At the r²SCAN level, ScAu2Ga [#194] shows an incompressibility of 124 GPa.

According to r2SCAN+rVV10, Rb2AgGdCl6 [#225] has an electron DOS effective mass of 25 m₀, a NC (300 K) of 3.1e+21 per cm³, a separation between the lowest conduction band and the next one of the same spin of 0.07 eV, an exchange splitting between the conduction band minima of the two spin channels of 0.92 eV, a hole effective mass mh* of 1.0 m₀ and a mh* (DOS) of 5.8 m₀.

At the r2SCAN+rVV10 level, Nb3Te4S2 [#12] shows a total DOS at the Fermi energy calculated with SOC of 0.30 per eV per atom.

At the r²SCAN level, SrTiGe2O7 [C2] shows an average atomic basin volume of strontium from Bader analysis of 16.1 Å3, an average atomic basin volume of titanium from Bader analysis of 7.1 Å3, an average atomic basin volume of germanium from Bader analysis of 7.8 Å3 and an average atomic basin volume of oxygen from Bader analysis of 14.6 Å3.

At the r2SCAN+U level, NbVO4 [#14] shows a Nb 4d PDOS per atom integrated over occupied states of 2.5, a Nb 4d-band center vs. VBM (occupied states) of -5.60 eV, a V 3d PDOS per atom integrated over occupied states of 3.1, a V 3d-band center vs. VBM (occupied states) of -2.29 eV, an O 2p PDOS per atom integrated over occupied states of 4.9 and an O 2p-band center vs. VBM (occupied states) of -4.32 eV.

According to r2SCAN+rVV10, Y2TeSe2 [#71] has an effective mass of electrons of 0.42 m₀.

At the r²SCAN level, Hf2TiIr3 [#71] shows a D(EF) of 0.36 per eV per atom.

According to r²SCAN, Ca5Ge2Si [I4/mcm] has a shear elastic modulus of 30.6 GPa, a Young modulus of 74.0 GPa, a Poisson's ratio of 0.21, a calculated density of 2.85 g/cm3, a bulk modulus of 41.5 GPa and an AU of 0.37.